Within DFT-PBEsol, CsCdTlF4 [I4mm] is found to have an orientationally averaged effective hole mass (harmonic average) of 2.021 mₑ.
VSnSSe3 [Cm] (on the lattice of ZrSnSSe3) was studied in PBEsol+DMFT, where its max. long-lived d moment (PM state) equals 1.163 μ_B, its max. d-shell μ_inst equals 2.012 μ_B and its quasi-particle mass in units of the bare band mass equals 2.296.